Simulation summary

Task: estimate the PBEsol on HSE06 geometries result for the Rh interstitial in GaN (q = 0, S = 1/2, approximately C1 symmetry).
Answer: spin population summed over all Ga atoms 0.06 electrons, spin population summed over all N atoms 0.44 electrons and spin population summed over all Rh atoms 0.51 electrons

Q: What does hybrid DFT (HSE06) give for a defect pair of an O-site vacancy and a S-on-O substitution in beta-Ga₂O₃ (space group C2/m) (charge state +1, total spin 1/2, O sites with CN = 3 (avg. O–Ga 1.91 Å) and CN = 3 (avg. 1.91 Å), point group ≈ C1) (remark: this charge is never the stable one)?
A: The spin population summed over all Ga atoms is 0.61 electrons, the spin population summed over all O atoms is 0.32 electrons and the spin population summed over all S atoms is 0.07 electrons.